DFT results

Tl3ZnCl5 in I4/mcm, shells: Cl 3p Tl 6s
functional: PBEsol-1/2 on Cl 3p and Tl 6s
offset of the lowest direct bandgap above the fundamental bandgap in PBEsol-1/2 with the self-energy correction on chlorine 3p and thallium 6s: 0.00 eV